reaction Rh(C2H4)2(Cp)* → Rh(C2H4)2* + (Cp)* on Rh(111) precovered with 1.3 (Cp) per nm², 1.57 nm² cell / harmonic transition-state theory on optB88-vdW//rev-vdW-DF2 (remark: the same calculation in rev-vdW-DF2 missed its lab check on clean surfaces' barriers; the path may rise further; only an estimate, as no saddle converged; may be too fast, as any rise to the separated fragments isn't counted) / base-10 logarithm of the forward reaction rate constant in s⁻¹ at 200 °C: 8.9 / base-10 logarithm of the forward reaction rate constant in s⁻¹ at 300 °C: 9.6 / base-10 logarithm of the forward reaction rate constant in s⁻¹ at 400 °C: 10.2
reaction Ru(Me-amd)2(CO)2* → Ru(CH3NC(CH3)NCH2)(Me-amd)(CO)2* + H* on Ru(10-15) precovered with 5.9 Al per nm², 1.69 nm² cell, Me-amd: N,N'-dimethylacetamidinate / harmonic transition-state theory on r2SCAN+rVV10//rev-vdW-DF2 (remark: the same calculation in rev-vdW-DF2 missed its lab check on clean surfaces' barriers; may be too fast, as any rise to the separated fragments isn't counted) / base-10 logarithm of the forward reaction rate constant in s⁻¹ at 200 °C: 6.1 / base-10 logarithm of the forward reaction rate constant in s⁻¹ at 300 °C: 7.5 / base-10 logarithm of the forward reaction rate constant in s⁻¹ at 400 °C: 8.5 / log10 of the reaction probability per incident gas molecule at 300 °C: 0.0
Ir(100): cyclo[C(CH₃)CH₂CH₂CH₂CH]* → cyclo[C(CH₃)CH₂CH₂CHCH]* + H* / harmonic transition-state theory on optB88-vdW//rev-vdW-DF2 (remark: the same calculation in rev-vdW-DF2 missed its lab check on barriers) / base-10 logarithm of the forward reaction rate constant in s⁻¹ at 200 °C: 9.1 / base-10 logarithm of the forward reaction rate constant in s⁻¹ at 300 °C: 9.8 / base-10 logarithm of the forward reaction rate constant in s⁻¹ at 400 °C: 10.3 / log10 of the backward rate constant in site⁻¹ s⁻¹ at 300 °C and unit coverages: 5.6 / log10 of the reaction probability per incident gas molecule at 300 °C: 0.0
elementary step CH₃OH* → CH₃* + OH* over Mo(110) at a PhEt precoverage of 1.7 per nm², 1.75 nm² cell, PhEt: ethylbenzene / harmonic transition-state theory on RPBE//rev-vdW-DF2 (remark: the search may have missed a lower arrangement of the layer; the reactant is unbound in this method, so this means little) / base-10 logarithm of the forward reaction rate constant in s⁻¹ at 200 °C: 3.4 / base-10 logarithm of the forward reaction rate constant in s⁻¹ at 300 °C: 5.2 / base-10 logarithm of the forward reaction rate constant in s⁻¹ at 400 °C: 6.5